First-principles data

YRhPtZn (F-43m) was studied in WC, where its DOS near EF (about ±0.2 eV) equals 0.522 states/eV per atom and its average Fermi velocity equals 4.342 10⁵ m/s.

Within HSE06, Bi2 O7 Sr2 (#74) (-0.8% uniaxial strain along [001]) is found to have a cell volume per atom of 14.9 Å^3/atom.